At the PBE+D3(BJ) level, a sheet of HfZrTiSe6 in R3 (2 layers) shows a mean distance to the nearest neighbour of 2.597 Å, a height between the outermost atoms of 9.177 Å and a mean spacing of the layers of 6.014 Å.
At the GGA-PBEsol level, the (110) surface of CoNi2Cu2 in I4/mmm (3.5 Å film) shows a mean distance to the nearest neighbour of 2.353 Å, a distance between the film's outermost nuclei of 1.760 Å and a shortest distance between two atoms of 2.224 Å.
At the GGA-PBEsol level, a (111) slab of face-centered cubic Au (14.1 Å slab) shows a mean distance to the nearest neighbour of 2.893 Å, a distance between the film's outermost nuclei of 11.84 Å and a shortest distance between two atoms of 2.886 Å.
At the r2SCAN+D3(BJ) level, a sheet of CdI2-type MgI2 in P-3m1 (2 layers) shows a mean distance to the nearest neighbour of 2.923 Å, a height between the outermost atoms of 10.24 Å and a mean spacing of the layers of 6.907 Å.
At the GGA-PBE level, a (110) slab of VPdNi in #44 (10.8 Å slab) shows a mean distance to the nearest neighbour of 2.502 Å, a distance between the film's outermost nuclei of 8.679 Å and a shortest distance between two atoms of 2.427 Å.
At the GGA-PBE level, the (11-20) surface of ScAlN2 in P3m1 (6.7 Å film) shows a mean distance to the nearest neighbour of 1.897 Å, a distance between the film's outermost nuclei of 5.231 Å and a shortest distance between two atoms of 1.821 Å.
At the r²SCAN level, a (11-20) slab of eta-Hf3N2 in #166 (6.4 Å slab) shows a mean distance to the nearest neighbour of 2.135 Å, a distance between the film's outermost nuclei of 4.765 Å and a shortest distance between two atoms of 2.040 Å.
At the GGA-PBE level, a (10-10) slab of Pb3STe2 in #164 (3.9 Å slab) shows a mean distance to the nearest neighbour of 2.920 Å, a distance between the film's outermost nuclei of 2.163 Å and a shortest distance between two atoms of 2.853 Å.
According to GGA-PBEsol, the (110) surface of FeNiB2 in Amm2 (6.2 Å film) has a mean distance to the nearest neighbour of 1.908 Å, a distance between the film's outermost nuclei of 5.005 Å and a shortest distance between two atoms of 1.768 Å.
At the DFT-LDA level, a (10-10) film of AlAs (about 14 Å thick, with Sb for the outermost As) shows a mean distance to the nearest neighbour of 2.449 Å, a height between the outermost atoms of 12.60 Å and a distance from a replaced site to the nearest atom of the rest of the film of 2.537 Å.
According to GGA-PBEsol, the (11-20) surface of CdZnSSe in R3m (6.1 Å film) has a mean distance to the nearest neighbour of 2.357 Å, a distance between the film's outermost nuclei of 4.392 Å and a shortest distance between two atoms of 2.245 Å.
According to GGA-PBE, a (11-20) slab of Zr4C3N in #166 (5.0 Å slab) has a mean distance to the nearest neighbour of 2.268 Å, a distance between the film's outermost nuclei of 3.256 Å and a shortest distance between two atoms of 2.243 Å.
At the GGA-PBEsol level, the (100) surface of CoNiB2 in C2/m (7.2 Å film) shows a mean distance to the nearest neighbour of 1.937 Å, a distance between the film's outermost nuclei of 5.567 Å and a shortest distance between two atoms of 1.808 Å.
At the GGA-PBEsol level, a (001) slab of Ni3Al4 in #12 (9.1 Å slab) shows a mean distance to the nearest neighbour of 2.377 Å, a distance between the film's outermost nuclei of 7.417 Å and a shortest distance between two atoms of 2.340 Å.
According to DFT-LDA, the (10-10) surface of AuAgSn2 in P-3m1 (7.4 Å film) has a mean distance to the nearest neighbour of 2.733 Å, a distance between the film's outermost nuclei of 5.695 Å and a shortest distance between two atoms of 2.726 Å.
According to GGA-PBEsol, a (0001) slab of hcp Ru in #194 (4.2 Å slab) has a mean distance to the nearest neighbour of 2.512 Å, a distance between the film's outermost nuclei of 1.974 Å and a shortest distance between two atoms of 2.512 Å.
According to GGA-PBE, a (001) slab of rocksalt HfC (11.6 Å slab) has a mean distance to the nearest neighbour of 2.286 Å, a distance between the film's outermost nuclei of 9.326 Å and a shortest distance between two atoms of 2.234 Å.
At the GGA-PBEsol level, the (100) surface of NbRuAl2 in I-4m2 (7.9 Å film) shows a mean distance to the nearest neighbour of 2.582 Å, a distance between the film's outermost nuclei of 6.149 Å and a shortest distance between two atoms of 2.516 Å.
According to PBE+D3(BJ), an ultrathin sheet of TiSnSe4 in #12 (thickness of 2 layers) has a mean distance to the nearest neighbour of 2.592 Å, a height between the outermost atoms of 9.192 Å and a mean spacing of the layers of 5.988 Å.
According to DFT-LDA, a (10-11) slab of PtCu in #166 (6.9 Å slab) has a mean distance to the nearest neighbour of 2.480 Å, a distance between the film's outermost nuclei of 6.009 Å and a shortest distance between two atoms of 2.401 Å.
According to r2SCAN+D3(BJ), a sheet of W3S5Se in Cm (2 layers) has a mean distance to the nearest neighbour of 2.417 Å, a height between the outermost atoms of 9.612 Å and a mean spacing of the layers of 6.315 Å.
According to GGA-PBEsol, a (11-20) slab of LiInTe2 in #156 (11.3 Å slab) has a mean distance to the nearest neighbour of 2.703 Å, a distance between the film's outermost nuclei of 9.956 Å and a shortest distance between two atoms of 2.624 Å.
At the GGA-PBEsol level, the (11-20) surface of CoAg in P-6m2 (6.7 Å film) shows a mean distance to the nearest neighbour of 2.438 Å, a distance between the film's outermost nuclei of 5.681 Å and a shortest distance between two atoms of 2.196 Å.
At the GGA-PBEsol level, a (010) slab of NbW3 in #65 (4.5 Å slab) shows a mean distance to the nearest neighbour of 2.591 Å, a distance between the film's outermost nuclei of 2.368 Å and a shortest distance between two atoms of 2.529 Å.
At the GGA-PBEsol level, a (110) slab of RuFe2Ni in #123 (8.4 Å slab) (remark: doubtful: the cells may differ in a second way, such as a distortion that only some of them made, so their differences needn't come from the stated change) shows a mean distance to the nearest neighbour of 2.436 Å, a distance between the film's outermost nuclei of 6.831 Å and a shortest distance between two atoms of 2.400 Å.
At the GGA-PBE level, a (001)-oriented film of SiO2 (approx. thickness 8 Å, Ge instead of the outermost Si) shows a mean distance to the nearest neighbour of 1.772 Å, a height between the outermost atoms of 7.165 Å and a distance from a replaced site to the nearest atom of the rest of the film of 1.796 Å.
At the GGA-PBEsol level, the (111) surface of Na2Te in Fm-3m (8.4 Å film) shows a mean distance to the nearest neighbour of 3.099 Å, a distance between the film's outermost nuclei of 5.994 Å and a shortest distance between two atoms of 3.077 Å.
According to GGA-PBEsol, a (110) slab of L21 ScCu2In (6.7 Å slab) has a mean distance to the nearest neighbour of 2.703 Å, a distance between the film's outermost nuclei of 4.500 Å and a shortest distance between two atoms of 2.691 Å.
At the GGA-PBEsol level, the (11-20) surface of AlGaO3 in R3c (9.8 Å film) shows a mean distance to the nearest neighbour of 1.858 Å, a distance between the film's outermost nuclei of 9.344 Å and a shortest distance between two atoms of 1.759 Å.
According to r²SCAN, a (100) slab of CsRbO2 in #44 (4.2 Å slab) has a mean distance to the nearest neighbour of 2.099 Å, a distance between the film's outermost nuclei of 2.731 Å and a shortest distance between two atoms of 1.507 Å.
At the GGA-PBE level, a (010)-oriented film of HfZrSi2 (about 11 Å thick, orientation given in the ordered crystal's axes, with titanium in place of the outermost zirconium) shows a mean distance to the nearest neighbour of 2.561 Å, a height between the outermost atoms of 9.467 Å and a distance from a replaced site to the nearest atom of the rest of the film of 2.516 Å.
According to GGA-PBEsol, a (11-20) slab of CdHgZn3S5 in #160 (7.8 Å slab) has a mean distance to the nearest neighbour of 2.335 Å, a distance between the film's outermost nuclei of 6.861 Å and a shortest distance between two atoms of 2.249 Å.